{"formula": "Si(111), with one H on each top Si atom", "case": "etch step (*Si)GeF3 + HF(g) → *SiH + GeF4(g) (HF breaking the last Ge-Si back bond), 1.15 nm² cell", "xc": "transition-state theory on r2SCAN+rVV10", "remark": "this method missed its lab check on barriers; a lower path may exist", "log10 of the rate of crossing the barrier in s⁻¹ (from the gas at 1 Torr, per free site, 25 °C)": -23.4, "log10 of the rate of crossing the barrier in s⁻¹ (from the gas at 1 Torr, per free site, 250 °C)": -12.2, "log10 of the rate of crossing the barrier in s⁻¹ (from the gas at 1 Torr, per free site, 600 °C)": -6.1, "log10 of the rate constant of crossing the barrier in s⁻¹ (from the adsorbed state, 25 °C)": -19.5, "log10 of the rate constant of crossing the barrier in s⁻¹ (from the adsorbed state, 250 °C)": -6.2, "log10 of the rate constant of crossing the barrier in s⁻¹ (from the adsorbed state, 600 °C)": 1.0}